First-principles data

[PBEsol] Li3NbS2Se2 in Cmm2, no. 35 (remark: doubtful): reciprocal of the direction-averaged inverse hole effective mass = 1.767 m0
[WC] LaGeNbO6 in P-31c, no. 163 (remark: doubtful): reciprocal of the direction-averaged inverse hole effective mass = 1.713 m0
[PBEsol] rubidium potassium cadmium telluride RbKCdTe in F-43m, no. 216: reciprocal of the direction-averaged inverse hole effective mass = 0.409 m0, VRH shear modulus G = 9.08 GPa, E_VRH = 22.85 GPa, elastic constant C11 = 23.26 GPa, elastic constant C12 = 11.98 GPa
[r2SCAN] yttrium scandium gallium nitride Y3Sc2GaN6 in Pmm2, no. 25: reciprocal of the direction-averaged inverse hole effective mass = 0.391 m0
[HSE06+D3] CH3Cl in Cmc21, no. 36 (remark: doubtful): reciprocal of the direction-averaged inverse hole effective mass = 2.181 m0
[HLE16] In2Ga5P7 in R3m: reciprocal of the direction-averaged inverse hole effective mass = 0.397 m0
[r2SCAN] ZnCdTe2 in P-4m2, +3% uniaxial strain along [110], other dimensions held: reciprocal of the direction-averaged inverse hole effective mass = 0.222 m0, strain energy per atom = 4.823 meV per atom, applied uniaxial stress (σ > 0 for tension) = 1.742 GPa
[PBEsol] cesium mercury aluminum chloride CsHgAlCl6 in P312, no. 149 (remark: doubtful): reciprocal of the direction-averaged inverse hole effective mass = 5.349 m0
[PBEsol] K2TiBr4I2 in C2/m, no. 12, under an applied pressure of 3 GPa: reciprocal of the direction-averaged inverse hole effective mass = 0.649 m0, 50th-percentile optical transition energy = 3.145 eV
[TASK] Zn4O3S in I-42m, no. 121, +1.6% strain applied along the [110] axis: reciprocal of the direction-averaged inverse hole effective mass = 0.642 m0
[r²SCAN+D3(BJ)] C2H10N2O5 in P21212, no. 18, under an applied pressure of 4 GPa (remark: doubtful: two programs disagree under rVV10): reciprocal of the direction-averaged inverse hole effective mass = 4.451 m0
[HISS] NaCP in Cm, at 0.5 GPa (remark: doubtful): reciprocal of the direction-averaged inverse hole effective mass = 1.553 m0
[N12] C7H8O in P21 (remark: doubtful): reciprocal of the direction-averaged inverse hole effective mass = 2.432 m0
[r2SCAN] delafossite CuGaO2, +1.12% [1-100]/[0001] shear strain (remark: doubtful): reciprocal of the direction-averaged inverse hole effective mass = 1.960 m0
[PBEsol] Ge2ZrSnO6 in P4/mmm, no. 123 (remark: doubtful): reciprocal of the direction-averaged inverse hole effective mass = 1.628 m0
[LDA] C14H4S12 in P-1, no. 2, biaxial ε∥ = +1.2%, (010) plane: reciprocal of the direction-averaged inverse hole effective mass = 1.476 m0
[HSE06+D3] C18H16N2O4 in P-1 (remark: doubtful): reciprocal of the direction-averaged inverse hole effective mass = 3.739 m0
[SCAN] M'-LuTaO4, biaxial ε∥ = +0.75%, (010) plane: reciprocal of the direction-averaged inverse hole effective mass = 1.648 m0
[TASK] C10H4N2S2 in P-1, at 4 GPa: reciprocal of the direction-averaged inverse hole effective mass = 1.254 m0
[mBJ] Mg2LaBiO6 in R3 (remark: doubtful): reciprocal of the direction-averaged inverse hole effective mass = 3.006 m0
[TASK] SrBa2PbTe4 in P2/m (remark: doubtful): reciprocal of the direction-averaged inverse hole effective mass = 0.769 m0
[rev-vdW-DF2] GaCl2 in Cm (remark: doubtful: it relaxed to a cell whose proportions differ from the given one's by over 8%): reciprocal of the direction-averaged inverse hole effective mass = 0.948 m0, VRH shear modulus G = 3.12 GPa, E_VRH = 8.76 GPa, Voigt-Reuss-Hill Poisson ratio ν_VRH = 0.402
[TASK] HgBe3S3Te in P3m1, no. 156: reciprocal of the direction-averaged inverse hole effective mass = 0.366 m0
[vdW-DF-cx] N in Immm, no. 71, under an applied pressure of 4.5 GPa (remark: doubtful): reciprocal of the direction-averaged inverse hole effective mass = 3.453 m0
[HSE06] CaOF in C2/m, no. 12 (remark: doubtful): reciprocal of the direction-averaged inverse hole effective mass = 6.808 m0
[WC] tantalum oxide Ta2O5 in C2/m, no. 12, biaxial ε∥ = -1.5%, (010) plane: reciprocal of the direction-averaged inverse hole effective mass = 1.237 m0
[r2SCAN] Fe2As2TeSe in P-1, no. 2 (remark: doubtful): reciprocal of the direction-averaged inverse hole effective mass = 1.330 m0
[rVV10] C23H6F10O2S2 in P-1, no. 2 (remark: doubtful): reciprocal of the direction-averaged inverse hole effective mass = 2.995 m0
[rev-vdW-DF2] demicheleite-(Br) (BiSBr) in Pnma, +3.6% biaxial strain in the (010) plane (remark: doubtful): reciprocal of the direction-averaged inverse hole effective mass = 1.188 m0
[r2SCAN] strontium hafnium zirconium oxide Sr2Hf2ZrO8 in C2/m, no. 12, in the Ba2Hf2ZrO8 lattice: reciprocal of the direction-averaged inverse hole effective mass = 2.940 m0
[OFR2] rubidium tantalum fluoride RbTaF6 in R-3m, no. 166 (remark: doubtful): reciprocal of the direction-averaged inverse hole effective mass = 5.663 m0
[PBEsol] cadmium tin zinc telluride Cd2SnZn2Te5 in Cc, no. 9: reciprocal of the direction-averaged inverse hole effective mass = 0.569 m0